Simulation summary

Compound; Space group; System; Method; Remark; Calculated band gap [eV]; experiment
CsRbLi2SnO4; P-1; -; M08-SO; -; 6.94; -
YAgSe2; C2/m; +1.5% biaxial strain in the (100) plane; PBEsol; -; 1.56; -
Sr2CrTaO6; Fm-3m; spins alternating (001) planes; HSE06; -; 3.80; -
Cs2AgCuBr6; I4/mmm; +3% biaxial strain in the (001) plane; MN12-SX; -; 0.61; -
CaZnAsI; R-3m; -; SOGGA; -; 0.62; -
V2WSi6; C222; -; r2SCAN+SOC; -; 0.00; -
Rb3VTe4; I-43m; on the lattice of K3VTe4; evGW@r2SCAN; -; 2.74; -
Ni3AgCuGa3; Pmm2; -; HSE06; -; 0.00; -
W2PtCo2Si4; P3m1; -; HSE03+SOC; -; 0.00; -
ScInB2O6; R-3; -; GW (G0W0 from r2SCAN); -; 6.45; -
MnRu2Ga; R-3m; -; PBEsol; -; 0.00; -
CoPt2Ni8; C2/m; -0.5% biaxial strain in the (010) plane; HSE06; -; 0.00; -
MgHg4SeTe4; Imm2; -; Hartree-Fock; -; 5.72; -
Ti5SSe9; P3m1; on the lattice of Hf5SSe9; HISS+SOC; -; 0.87; -
Sr2Bi2O7; C2/m; -; HSE06; -; 2.58; -
ytterbium oxide chloride; R-3m; -3% uniaxial strain along [11-20]; HSE06+D3; 4f levels left out; 6.08; -
Zr2PdAuGa2; P3m1; P3m1 order with 50% unlike pairs; r2SCAN; -; 0.00; -
Sr2PdAuIn4; Amm2; -; r2SCAN; -; 0.00; -
HfPdNiAl; P63mc; -; LDA (VWN); -; 0.00; -
trigonal BaSi2; P-3m1; -0.8% uniaxial strain along [11-20]; HSE06; -; 0.00; unstrained BaSi2 (orthorhombic BaSi2 type, Pnma): band gap = 1.3 eV (300 K, indirect)
Sr3MoO6; C2/m; at 5 GPa; evGW@r2SCAN; -; 4.60; -
PtSeO4; Cmcm; at 2.5 GPa; GW (G0W0 from HSE06); -; 1.90; -
Ta2Au; I4/mmm; -; r2SCAN; -; 0.00; -
massicot (plumbous oxide); -; at 1 GPa; HSEsol; -; 2.90; PbO (massicot, Pbcm) at ambient pressure: band gap = 2.8 eV
Hg2CdSn2S5; R3m; on the lattice of Pb2CdSn2S5; PBEsol; doubtful: this method may have relaxed the cell to another structure than the given one; 0.00; -
GaBPAs; R3m; +1.2% biaxial strain in the (0001) plane; HSE06; -; 1.50; -
NdSF; P4/nmm; -; HLE17; -; 0.21; optical gap = 2.6 eV (tetragonal, PbFCl type, diffuse reflectance)
LaYTa2O8; P2; -; HSE06; -; 5.60; -
NaBaZnSb; F-43m; on the lattice of NaBaHgSb; DD-RSH-CAM; -; 0.97; -
CCl2Se4; Pna21; -; HSE06+D3; -; 2.61; -
Sr2Cu2O5; Pbam; -3% uniaxial strain along [001], other dimensions held; r2SCAN+D3(BJ); -; 0.00; -
Zr2CoNiSi2; C2/m; -; PBEsol; -; 0.00; -